compound & symmetry & system & functional & remark & result \\
\hline
Br-passivated 2×1 Si(100) surface with each dimer atom capped by a single Br & - & one impact of a neutral 50 eV Ar atom, incident at 75° from the normal, on a line that passes 1.18 Å from Br 2.1 Å above the top and 0.66 Å from Br 2.1 Å above the top, slab at 0 K, at the moment of the greatest force on the projectile & PBEsol on r2SCAN geometries & not checked against measurements; one trajectory, not a mean & P.E. w.r.t. the resting slab and a non-interacting projectile 7.56 eV \\
cubic Sc2O3 & Ia-3 & F on O's site next to Zr on Sc's site, charge 0, on the Sc site with 6 O at 2.08 to 2.16 Å, atom: F with 3 Sc at 2.14 to 2.27 Å, 1 Zr at 2.64 Å and 4 O at 2.66 to 2.76 Å, part of the defect & PBEsol ΔSCF on r2SCAN geometries & such values missed their lab check, which had only other elements & ΔE_B(F 1s) relative to F_O (q = +1) -0.65 eV \\
amorphous GeSe & - & reaction Ge-Se + H2O → Ge-OH + H-Se of one molecule with one Ge-Se bond, at one 2.43 Å bond picked for a low transition state, with the attacked Ge bonded to 2 Se and 2 Ge, and the leaving Se to 2 Ge at an angle of 94° to the bond & PBE0-D3(BJ) on r2SCAN+rVV10 geometries & a learned potential made the glass & calculated zone-center band gap of the bare supercell before adding the molecule 1.99 eV; calculated zone-centre energy gap of the cell before the neighbouring molecule reacts 1.94 eV; calculated E_g (supercell, Γ, product state) 1.91 eV \\
a free-standing (111) film of 6 cation layers cut from polar orthorhombic (Pca21) Hf0.5Zr0.5O2 & - & polar axis c, Hf and Zr in alternate planes, with 1 × (OH⁻ added on the positive face and H⁺ added on the negative face), doped with 2 Y for Hf and 1 O vacancy per 45 Å² cell, dopants in the outermost cation layer at the polarization's positive face & r2SCAN+rVV10 & not checked against measurements; includes a lasting rearrangement of the host; sensitive to the arrangement of H & change in the vacuum level difference across the slab relative to the undoped slab (positively polarised face minus negatively polarised face) -0.91 eV \\
second transition state in the aqueous cleavage of the Ge-O bond of Ge(OH)F2-OSiH3 (a cluster model of SiGe's oxide) by water & - & 3 further explicit waters, in pure water, associative path; at this point: Ge-O forms & B3LYP-D4/C-PCM & - & Ge–O_LG distance (LG: leaving group) 1.778 Å; modulus of the imaginary frequency ω_i 86 1/cm; incipient Ge–O bond length 2.931 Å; ∠(incoming group···central atom–leaving group) 174 ° \\
interstitial-type H defect near the boundary of non-crystalline ZrO2 on non-crystalline Al2O3 & - & 4.7 Å into the amorphous Al2O3 from interface 2, bonded to 1 O at charge +1, bonded to 2 Al at charge -1 & TASK & one site in one model; a metastable level in HSE06; the same calculation in HSE06 missed its lab check & thermodynamic charge-state transition energy (0/-1) measured from the valence band top of amorphous ZrO2 1.64 eV \\
CrO2Cl2 + SiH2Cl2 → CrH(O)2Cl + SiHCl3 (gas-phase ligand exchange) & - & - & ωB97M-V//ωB97X-D3(BJ) & - & κ_Eckart (highest TS, 100 °C) 1; κ_Eckart (highest TS, 200 °C) 1; κ_Eckart (highest TS, 300 °C) 1; κ_Eckart (highest TS, 400 °C) 1 \\
amorphous Al2O3 on amorphous In3GaZn2O8 & - & O atom (bonded to 2 Al at 1.79 to 1.80 Å and 1 Ga at 1.90 Å; 1.3 Å into the amorphous Al2O3 from the interface) in a stack & r2SCAN ΔSCF on HSE06 geometries & atoms' shifts narrowly missed their lab check; one small model of the interface & E_B − ⟨E_B⟩ for O 1s (average taken inside the amorphous Al2O3) 0.38 eV \\